Calculated properties

[r2SCAN+rVV10] AlCl3 (C2/m): density = 2.51 g/cm³, energy above competing phases = -531 meV/atom, cohesive energy = 3.78 eV/atom [observed: density 2.44 g/cm³ (given as relative density), cohesive energy 333.6 kcal/mol]
[r2SCAN] Y2MgCdSn2 (Immm), non-spin-polarized: density = 6.01 g/cm³, states at Fermi level = 0.296 per eV per atom
[r2SCAN+rVV10] CaHgOBr2 (P21/m): density = 5.61 g/cm³, energy above competing phases = 17 meV/atom, cohesive energy = 3.40 eV/atom
[r2SCAN] LiOH (P4/nmm): density = 1.51 g/cm³, cohesive energy = 3.89 eV/atom [observed: density 1430 kg/m³, or 1.43 g/cm³, cohesive energy 1111.1 kJ/mol (standard enthalpy of atomisation at 298 K)]
[r2SCAN+rVV10] KNaZnPb (P21/m): density = 4.53 g/cm³, cohesive energy = 1.88 eV/atom
[r2SCAN] ThMn2Si2 (I4/mmm): density = 7.49 g/cm³, energy above competing phases = -105 meV/atom, cohesive energy = 4.98 eV/atom, states at Fermi level = 0.36 per eV per atom
[r2SCAN+rVV10] YHI (R-3m): density = 5.18 g/cm³, cohesive energy = 3.91 eV/atom, states at Fermi level = 0.113 per eV per atom
[r2SCAN] Pd4PbAs3 (Imm2): density = 9.68 g/cm³, energy above competing phases = 18 meV/atom, cohesive energy = 3.82 eV/atom, states at Fermi level = 0.39 per eV per atom